* InGaZnO4 glass, reaction In-O + H2O → In-OH + H-O of one molecule with one In-O bond, at one 2.27 Å bond picked as typical, with the attacked In bonded to 6 O, and the leaving O to 2 Ga, 1 Zn and 1 In at angles of 95°, 96° and 96° to the bond: transition-state theory on r2SCAN+rVV10 (remark: not checked against measurements; a learned potential made the glass; other bonds change too; includes the molecule's move from another atom, where it may react more easily; the attacked bond doesn't fully break; a higher saddle may lie on the way; no tunnelling or back reaction) log10 prefactor (s⁻¹, incl. ZPE term, 25 °C) 14.3, log10 prefactor (s⁻¹, incl. ZPE term, 400 °C) 13.8, log10 prefactor (s⁻¹, incl. ZPE term, 900 °C) 13.6
* Cl-decorated O vacancy near the interface of amorphous HfO2 on amorphous In2O3, 1.0 Å from interface 1 on the amorphous HfO2 side: HISS (remark: one site in one model; a lower structure may be missing; includes a wider rearrangement of the stack; not checked against measurements) binding energy with respect to atomic Cl (positive = exothermic binding) at E_F = E_V of amorphous In2O3 3.57 eV
* CaSi in No. 63, native Ca interstitial: r2SCAN meta-GGA (remark: not checked against measurements; uses lower magnetic states in which it wasn't relaxed) migration volume ΔV_m (∥ a) 8.8 Å³, Vineyard attempt frequency along a 2.0 THz, absolute value of the saddle-point imaginary phonon frequency for diffusion along a 2.8 THz
* one oxygen atom introduced into the amorphous Ta50Si20N30 structure, in one cell, at the highest saddle of the easiest endless path, with nearby atoms Si 1.75, Ta 2.05, Ta 2.19, Ta 2.21 Å away, without zero-point energy: r2SCAN meta-GGA (remark: not checked against measurements; for H in metallic glasses such barriers are mostly above the measured ones; a learned potential made the glass) per-atom permeation barrier with respect to gaseous triplet O2 -1.13 eV, diffusion activation energy 2.51 eV
* atomic Cl adsorbed on a free sheet of graphene, 0.77/nm² coverage: r2SCAN+rVV10 surface deformation energy 0.00 eV, ΔE_int of the deformed adsorbate and slab -0.84 eV, ΔE_c,nl on adsorption (nonlocal dispersion term) -0.09 eV, ΔZPE_ads 0.01 eV
* gaseous Sn(iPr)(NMe2)3, name: tris(dimethylamido)(isopropyl)tin: ωB97M-V//ωB97X-D3(BJ) rms radius of the added electron's orbital at the anion equilibrium geometry 2.3 Å
* the gas-phase dissociative electron attachment e⁻ + CFClI → CFCl + I⁻: PBE0-D3(BJ)//ωB97X-D3(BJ) (remark: not checked against measurements) thermodynamic threshold (T = 0 K) -1.44 eV
* amorphous In-Ga-Zn oxide (In:Ga:Zn = 5:1:3), Zn atom (bonded to 4 O; 3.92 Å from the defect) at interstitial H (charge -1; as a hydroxyl; nearest metals Zn at 2.4 Å, In at 2.5 Å, In at 2.6 Å, In at 2.9 Å and In at 3.1 Å): r2SCAN meta-GGA (remark: not checked against measurements; a learned potential made the glass; it may ionize in a larger cell; metals trap two of the electrons, and in HSE06 such forms are almost never as stable as charge +1; includes a lasting rearrangement of the glass; without the cell's charged background, about 0.2 eV higher per unit of positive charge; with the core hole its sign may differ) Zn 1s XPS binding energy shift (initial-state approximation) referenced to the mean of all Zn sites in the defect-free film -0.09 eV, initial-state contribution to the Zn 1s binding energy shift, referenced to the same atom with no defect present -0.12 eV